Simulation summary

Task: estimate the r2SCAN+rVV10 result for ordered MgBe3Te1.5Se2.5 (space group No. 1).
Answer: volume 21.2 Å³ per atom

Q: What does HSE06+D3 give for ordered InPSe1.5S2.5 (space group No. 8)?
A: The calculated least direct gap is 2.34 eV, the calculated band gap with spin-orbit coupling is 2.10 eV, the density is 4.16 g/cm³ and the energy above competing phases is 28 meV/atom.

Q: What does r2SCAN+rVV10 give for Nb18Sb11Te31 (space group No. 156) (remark: the magnetic order is undecided)?
A: The largest atomic moment is 0.96 μB, the magnetisation is 0.09 T, the size of the spin polarisation at Fermi level is 28 % and the lead of parallel spins over the best other order is 2 meV per magnetic atom.

Task: estimate the r2SCAN result for Cu2CdGeO4 (space group I-42m).
Answer: volume 12.7 Å³ per atom

Q: What does r2SCAN give for Au3Co2Ta3 (space group No. 10)?
A: The volume is 16.0 Å³ per atom.

Q: What does r2SCAN+rVV10 give for ordered Li3Rh2Pd2Pt2Ge1.5Si1.5 (space group No. 12)?
A: The volume is 12.8 Å³ per atom.

Q: What does r2SCAN give for a neutral N vacancy in Pr5Th3N8 (space group R-3m) (remark: 4f moments left out)?
A: The change of the net moment by a vacancy is 0.00 μB.

Task: estimate the an optimally tuned hybrid (PBE-based) result for ZnLi2GeS4 (space group No. 7).
Answer: tuned share of exact exchange at short range 33.6 % and spread of the Wannier function that it's tuned on 2.06 Å²

Q: What does r2SCAN give for a helium interstitial defect in Hf3YN5 (space group No. 8) (remark: in a cell of 18 atoms)?
A: The binding energy of one added He atom is -0.64 eV and the volume that one added He atom takes up is 1.5 Å³.

Q: What does PBEsol give for a dilute Cu solute in Hf2TaWC4 (space group P63/mmc)?
A: The heat of solution of Cu is 2.69 eV, the heat of solution of Cu at saturation is 2.69 eV, the change of volume by one atom of Cu is 9.3 Å³ and the excess of the heat at saturation over that from the element is 0.00 eV.

Task: estimate the r2SCAN+U result for Os2Ca2O7 (space group No. 227).
Answer: shear modulus 100 GPa and Young's modulus 252 GPa

Task: estimate the HSE06 result for Bi7MoO32N8 (space group No. 8).
Answer: calculated least direct gap 1.33 eV

Q: What does r2SCAN give for PdNiHf(110) surface (space group No. 129) (no spin)?
A: The work function is 4.13 eV.

Task: estimate the r2SCAN result for the (110) surface of silica sodalite (SiO2) (space group Im-3m) (remark: may be polar).
Answer: surface energy 2.11 J/m²
In the lab, SiO2 (phase not stated) shows a mean surface energy of 0.287 J/m².

Q: What does r2SCAN give for Ga3PtAc (space group No. 107)?
A: The formation energy is -0.88 eV per atom.

Task: estimate the r2SCAN+U result for MgVSiO4 (space group P4122).
Answer: shear modulus 116 GPa and Young's modulus 292 GPa

Task: estimate the r2SCAN result for Ti30YC31 (space group No. 148).
Answer: shear modulus 182 GPa and Young's modulus 442 GPa

Q: What does r2SCAN give for CuPt2Ni (space group No. 123)?
A: The formation energy is -0.13 eV per atom.

Task: estimate the r2SCAN+U+rVV10 result for Cu2AlSi4O12H (space group No. 1).
Answer: density 3.48 g/cm³ and energy above competing phases 35 meV/atom

Q: What does r2SCAN give for a hydrogen interstitial defect in Ga7Zn4Ca3 (space group No. 71)?
A: The binding energy of one added H atom is -0.21 eV, the volume that one added H atom takes up is 5.8 Å³ and the change of the cell's net moment with one H atom added is 0.00 μB.

Q: What does vdW-DF3-opt2 give for ZrS3 (space group No. 11)?
A: The calculated band gap is 1.03 eV.
In experiments on it, the optical gap is 2.17 eV (monoclinic, single crystal, optical transmission).

Q: What does RPBE give for CoMnAs2(01-11) surface (space group No. 164) (slab: large)?
A: The adsorption energy of H by RPBE is 0.26 eV, the adsorption energy of S by RPBE is -0.37 eV and the adsorption energy of H less that of S by RPBE is 0.63 eV.

Task: estimate the r2SCAN+rVV10 result for Nb3TiS6 (space group No. 193) (remark: the magnetic order is undecided).
Answer: largest atomic moment 0.77 μB, magnetisation 0.07 T, size of the spin polarisation at Fermi level 82 % and lead of parallel spins over the best other order 1 meV per magnetic atom

Q: What does a fit to the RPA's screening (on r2SCAN's bands) give for PbHf(BO3)2 (space group R-3)?
A: The inverse range of the screening is 1.38 Å⁻¹.